amorphous Ni51Cu30P19 by r2SCAN (remark: a learned potential made the glass; this method failed its lab check) => total thermal conductivity at 300 K 6.28 W/(m K), electronic thermal conductivity at 300 K 5.45 W/(m K), vibrational thermal conductivity at 300 K 0.83 W/(m K)
amorphous Ni₄₉Ta₅₁ by r2SCAN (remark: a learned potential made the glass; this method failed its lab check) => total thermal conductivity at 300 K 5.24 W/(m K), electronic thermal conductivity at 300 K 4.72 W/(m K), vibrational thermal conductivity at 300 K 0.52 W/(m K)
amorphous Zr₀.₇B₀.₃ by r2SCAN (remark: a learned potential made the glass; this method failed its lab check) => total thermal conductivity at 300 K 4.55 W/(m K), electronic thermal conductivity at 300 K 3.98 W/(m K), vibrational thermal conductivity at 300 K 0.57 W/(m K)
amorphous N₁₃Ta₆₁Zr₂₆ by r2SCAN (remark: a learned potential made the glass; some cells are partly ordered; this method failed its lab check) => total thermal conductivity at 300 K 4.67 W/(m K), electronic thermal conductivity at 300 K 4.20 W/(m K), vibrational thermal conductivity at 300 K 0.46 W/(m K)